GGA-PBE run on O6 Sn1 Sr2 Ti1 in I4/m, #87, fixed Sr2ZrSnO6 cell finished: lowest q = 0 optical phonon frequency ν_opt (minus sign if imaginary) = -50.26 cm-1, orientationally averaged electronic relative permittivity εr,∞ = 5.223, long-wavelength index of refraction (isotropic average) = 2.285, optical anisotropy Δn (ne − no) = 0.014
LDA (VWN) run on CoGe2 in Cmce, +1% biaxial strain in the (001) plane, other dimensions held finished: DOS within ~0.4 eV of EF = 0.436 states/eV per atom
LDA run on titanium aluminide in P4/nmm, #129 finished: DOS within ~0.2 eV of EF = 0.963 states/eV per atom, mean Fermi velocity ⟨vF⟩ = 2.482 10⁵ m/s
GGA-PBE run on rhombohedral double perovskite Ba2BiTaO6 (remark: doubtful) finished: hole eff. mass (directional harmonic avg.) = 0.417 m₀